DFT results

## GaIn2As2Sb(11-20) surface in P3m1, 4.4 Å slab
LDA results
IP: 5.24 eV